Computed values

Formula; Symmetry; Case; Theory; Result
Co2NiCu2; C2/m; -2% uniaxial strain along [010]; PET-OMat-S (machine-learned potential); "total energy per atom referenced to zero strain 3.015 meV per atom; applied uniaxial stress (σ > 0 for tension) -4.489 GPa"
Sc3P2Bi; P6_3/mmc; -1.5% uniaxial strain along [0001]; r²SCAN; "total energy per atom referenced to zero strain 1.695 meV per atom; applied uniaxial stress (σ > 0 for tension) -1.572 GPa"
C11b Ti2Pd; -; +2.25% shear strain between [100] and [001]; EAM (force field); "total energy per atom referenced to zero strain 2.155 meV per atom; shearing stress 1.784 GPa"
LiCu2AgZrSe4; P-42m; +1.5% shear strain between [001] and [100]; r²SCAN; "total energy per atom referenced to zero strain 0.276 meV per atom; shearing stress 0.277 GPa"
C18H16N2O4; P-1; -3% biaxial strain in the (100) plane, other dimensions held; rVV10; "total energy per atom referenced to zero strain 2.392 meV per atom; average in-plane stress (tensile positive) -1.522 GPa"
famatinite-type In3GaAs4; I-42m; +1.5% uniaxial strain along [001]; PET-OMat-S (machine-learned potential); "total energy per atom referenced to zero strain 1.044 meV per atom; applied uniaxial stress (σ > 0 for tension) 0.779 GPa"
Y2Pd3ZnSi4; P-4m2; -2% biaxial strain in the (001) plane; PET-OMAD-S (machine-learned potential); "total energy per atom referenced to zero strain 2.952 meV per atom; average in-plane stress (tensile positive) -1.579 GPa"
LiNbO3-type MgTiO3; R3c; +1% biaxial strain in the (0001) plane; PET-MAD-S 1.6 (machine-learned potential); "total energy per atom referenced to zero strain 2.419 meV per atom; average in-plane stress (tensile positive) 3.706 GPa"
C3H3N7O3; P-1; +0.8% biaxial strain in the (100) plane; rVV10; "total energy per atom referenced to zero strain 0.122 meV per atom; average in-plane stress (tensile positive) 0.212 GPa"
Ga2Al2N3P; Cm; +2% uniaxial strain along [001], other dimensions held; PET-OMat-S (machine-learned potential); "total energy per atom referenced to zero strain 3.558 meV per atom; applied uniaxial stress (σ > 0 for tension) 4.193 GPa"
PtAlIn; P4/nmm; +2.25% uniaxial strain along [100], other dimensions held; SevenNet-0 (machine-learned potential); "total energy per atom referenced to zero strain 4.370 meV per atom; applied uniaxial stress (σ > 0 for tension) 3.013 GPa"
Pb5SnSe6; P-3m1; +1% uniaxial strain along [0001]; SG4; "total energy per atom referenced to zero strain 0.386 meV per atom; applied uniaxial stress (σ > 0 for tension) 0.459 GPa"
Pb5HgS6; C2/m; -1.6% biaxial strain in the (001) plane; PBEsol; "total energy per atom referenced to zero strain 3.078 meV per atom; average in-plane stress (tensile positive) -1.190 GPa"
Pb4CdS3Se2; I4/mmm; +2.4% uniaxial strain along [001], other dimensions held; PET-OMat-S (machine-learned potential); "total energy per atom referenced to zero strain 3.195 meV per atom; applied uniaxial stress (σ > 0 for tension) 1.360 GPa"
CaPdBN; P4/nmm; +1% biaxial strain in the (110) plane; SevenNet-l3i5 (machine-learned potential); "total energy per atom referenced to zero strain 1.829 meV per atom; average in-plane stress (tensile positive) 2.085 GPa"
CsAgS3; C2/c; -1% biaxial strain in the (001) plane; PET-OMat-S (machine-learned potential); "total energy per atom referenced to zero strain 0.291 meV per atom; average in-plane stress (tensile positive) -0.152 GPa"